Computed values

At the LDA on r2SCAN+rVV10 geometries level, a shorted metal-ferroelectric-metal structure of Pca2_1 Hf0.5Zr0.5O2(001) with W(110) as top and bottom electrodes (8 cation planes thick, ordered alloy, bcc W strained to fit the film, single domain, polarization counted from cubic fluorite, with Sn in place of all the outermost cations at its top interface) (remark: not checked against measurements; an interface reacted) shows a ΦBn(P↑) − ΦBn(P↓), averaged over both interfaces of -0.08 eV and a Eup − E_down per unit area of -0.69 J/m2. At the r2SCAN+rVV10 level, the TiN/o-ZrO2/TiN stack in short circuit ((001)-oriented Pca2_1 film, Ti-terminated (111) electrodes) (8 cation planes thick, rock-salt TiN strained to fit the film, abrupt single-domain model, polarization counted from cubic fluorite, with 1/2 O added for each outermost cation at its top interface) (remark: not checked against measurements; a band edge is near the Fermi level in r2SCAN+rVV10, so carriers may spill into the film; electrons in the film probably pin an interface's barrier) shows a ΦBn(P↑) − ΦBn(P↓), averaged over both interfaces of 0.23 eV. At the TASK on r2SCAN+rVV10 geometries level, the TiN/o-Hf0.5Zr0.5O2/TiN stack in short circuit ((001)-oriented Pca2_1 film, Ti-terminated (111) electrodes) (8 cation planes thick, ordered alloy, rock-salt TiN strained to fit the film, single domain, polarization counted from cubic fluorite, with Si in place of all the outermost cations at its top interface) (remark: not checked against measurements; an interface reacted) shows a ΦBn(P↑) − ΦBn(P↓), averaged over both interfaces of -0.32 eV. At the TASK on r2SCAN+rVV10 geometries level, a tetragonal PbZr0.5Ti0.5O3(001) thin film (space group P4mm) with platinum (001) top and bottom electrodes shorted together (16 cation planes thick, ending in (Zr,Ti)O2 below and PbO above, ordered alloy, fcc Pt strained to fit the film, abrupt single-domain model) (remark: not checked against measurements) shows a ΦBn(P↑) − ΦBn(P↓), averaged over both interfaces of -0.15 eV. At the TASK on r2SCAN+rVV10 geometries level, a shorted metal-ferroelectric-metal structure of Pca2_1 HfO2(111) with Ru(0001) as top and bottom electrodes (6 cation planes thick, hcp Ru strained to fit the film, abrupt single-domain model, polarization counted from cubic fluorite, with 1/2 O removed and 1/2 N added for each outermost cation at its top interface) (remark: not checked against measurements) shows a ΦBn(P↑) − ΦBn(P↓), averaged over both interfaces of -0.22 eV. According to PBEsol on r2SCAN+rVV10 geometries, a polar Pca2_1 Hf0.5Zr0.5O2(001) slab between two RuAl(110) electrodes held at the same potential (8 cation planes thick, ordered alloy, CsCl-type RuAl strained to fit the film, abrupt single-domain model, polarization counted from cubic fluorite, with 1/2 O added and 1/2 H added for each outermost cation at its top interface) (remark: not checked against measurements) has a ΦBn(P↑) − ΦBn(P↓), averaged over both interfaces of 0.08 eV and a Eup − E_down per unit area of -0.21 J/m2. According to LDA on r2SCAN+rVV10 geometries, a shorted metal-ferroelectric-metal structure of Pca2_1 ZrO2(111) with Ru(0001) as top and bottom electrodes (6 cation planes thick, hcp Ru strained to fit the film, abrupt single-domain model, polarization counted from cubic fluorite, with 1/2 H added for each outermost cation at its top interface) (remark: not checked against measurements) has a ΦBn(P↑) − ΦBn(P↓), averaged over both interfaces of -0.09 eV and a Eup − E_down per unit area of -0.18 J/m2. At the TASK on r2SCAN+rVV10 geometries level, a shorted capacitor of tetragonal (P4mm) PbTiO3 (001) on SrO-ended SrRuO3(001) and under Pd(001) (17 cation planes thick, ending in TiO2, cubic perovskite SrRuO3 and fcc Pd strained to fit the film, abrupt single-domain model) (remark: not checked against measurements; sensitive to spin; a band edge is near the Fermi level in r2SCAN+rVV10, so carriers may spill into the film; carriers spilled into the film in r2SCAN+rVV10, so barriers and fields reflect a pinned band edge, not the interface) shows a ΦBn(P↑) − ΦBn(P↓), averaged over both interfaces of 0.50 eV. At the PBEsol on r2SCAN+rVV10 geometries level, a shorted metal/AlN/metal structure ((0001)-oriented wurtzite film, Ru(0001) electrodes) (8 cation planes thick, hcp Ru strained to fit the film, abrupt single-domain model, with 1/3 N removed for each outermost cation at its top interface) (remark: not checked against measurements; a band edge may be pinned at the Fermi level) shows a ΦBn(P↑) − ΦBn(P↓), averaged over both interfaces of -1.00 eV. According to r2SCAN+rVV10, a wurtzite Al0.67Sc0.33N(0001) film sandwiched between two Pt(111) electrodes under short-circuit boundary conditions (8 cation planes thick, ordered alloy with zigzag chains of the rarer cation, fcc Pt strained to fit the film, abrupt single-domain model, with Ta in place of the metal of the electrode's first plane at its top interface) (remark: not checked against measurements; an electrode reconstructed) has a ΦBn(P↑) − ΦBn(P↓), averaged over both interfaces of 0.31 eV, a Eup − E_down per unit area of 2.34 J/m2 and a first-order offset voltage applied to the top electrode to make Pup and P_down equally stable of -1.04 V. According to PBEsol on r2SCAN+rVV10 geometries, a metal-ferroelectric-metal stack of (111)-oriented Pca2_1 Hf0.5Zr0.5O2 and Ir(111) electrodes at zero bias (6 cation planes thick, ordered alloy, fcc Ir strained to fit the film, abrupt single-domain model, polarization counted from cubic fluorite, with 1/2 O removed and 1/2 N added for each outermost cation at its top interface) (remark: not checked against measurements) has a ΦBn(P↑) − ΦBn(P↓), averaged over both interfaces of -0.20 eV and a Eup − E_down per unit area of 0.03 J/m2. At the TASK on r2SCAN+rVV10 geometries level, a shorted metal-ferroelectric-metal structure of Pca2_1 HfO2(001) with W(110) as top and bottom electrodes (8 cation planes thick, bcc W strained to fit the film, abrupt single-domain model, polarization counted from cubic fluorite, with 1/2 O added for each outermost cation at its top interface) (remark: not checked against measurements) shows a ΦBn(P↑) − ΦBn(P↓), averaged over both interfaces of -0.23 eV. According to PBEsol on r2SCAN+rVV10 geometries, a metal-ferroelectric-metal stack of (111)-oriented Pca2_1 Hf0.5Zr0.5O2 and Rh(111) electrodes at zero bias (6 cation planes thick, ordered alloy, fcc Rh strained to fit the film, abrupt single-domain model, polarization counted from cubic fluorite, with 1/2 N added for each outermost cation at its top interface) (remark: not checked against measurements) has a ΦBn(P↑) − ΦBn(P↓), averaged over both interfaces of -0.20 eV and a Eup − E_down per unit area of -0.24 J/m2. According to LDA on r2SCAN+rVV10 geometries, a metal-ferroelectric-metal stack of (111)-oriented Pca2_1 Hf0.5Zr0.5O2 and Pt(111) electrodes at zero bias (6 cation planes thick, ordered alloy, fcc Pt strained to fit the film, abrupt single-domain model, polarization counted from cubic fluorite, with Nb in place of all the outermost cations and 1/2 O added for each outermost cation at its top interface) (remark: not checked against measurements; an electrode reconstructed; rough, as the potential in the film isn't linear) has a ΦBn(P↑) − ΦBn(P↓), averaged over both interfaces of 0.01 eV. According to PBEsol on r2SCAN+rVV10 geometries, a shorted metal-ferroelectric-metal structure of Pca2_1 Hf0.5Zr0.5O2(001) with Mo(110) as top and bottom electrodes (8 cation planes, ordered alloy, bcc Mo strained to fit the film, single-domain abrupt model, P vs cubic fluorite, top-interface electrode layer of Nb instead of Mo) (remark: not checked against measurements) has a ΦBn(P↑) − ΦBn(P↓), averaged over both interfaces of 0.04 eV and a Eup − E_down per unit area of 0.35 J/m2. According to RPBE on r2SCAN+rVV10 geometries, a shorted metal-ferroelectric-metal structure of Pca2_1 Hf0.5Zr0.5O2(111) with Ru(0001) as top and bottom electrodes (6 cation planes thick, ordered alloy, hcp Ru strained to fit the film, abrupt single-domain model, polarization counted from cubic fluorite, with Ge in place of all the outermost cations at its top interface) (remark: not checked against measurements) has a ΦBn(P↑) − ΦBn(P↓), averaged over both interfaces of -0.17 eV and a Eup − E_down per unit area of -0.28 J/m2. At the RPBE on r2SCAN+rVV10 geometries level, the TiN/o-HfO2/TiN stack in short circuit ((001)-oriented Pca2_1 film, Ti-terminated (111) electrodes) (8 cation planes thick, rock-salt TiN strained to fit the film, abrupt single-domain model, polarization counted from cubic fluorite, with 1/2 O removed and 1/2 F added for each outermost cation at its top interface) (remark: not checked against measurements) shows a ΦBn(P↑) − ΦBn(P↓), averaged over both interfaces of -0.26 eV and a Eup − E_down per unit area of -0.16 J/m2. According to PBEsol on r2SCAN+rVV10 geometries, the TaN/o-Hf0.5Zr0.5O2/TaN stack in short circuit ((001)-oriented Pca2_1 film, Ta-terminated (111) electrodes) (8 cation planes thick, ordered alloy, rock-salt TaN strained to fit the film, abrupt single-domain model, polarization counted from cubic fluorite, with 1/2 O added for each outermost cation at its top interface) (remark: not checked against measurements; an electrode reconstructed) has a ΦBn(P↑) − ΦBn(P↓), averaged over both interfaces of -0.15 eV and a Eup − E_down per unit area of 0.36 J/m2.